{"compound": "ordered Hg0.2Zn0.8S", "space_group": "I-4, No. 82", "method": "r²SCAN", "directionally averaged hole effective mass (harmonic mean) [m_0]": 0.365}
{"compound": "Al2GaYN4", "space_group": "P-42m, No. 111", "system": "using the InGaAl2N4 cell parameters", "method": "LDA", "directionally averaged hole effective mass (harmonic mean) [m_0]": 1.858}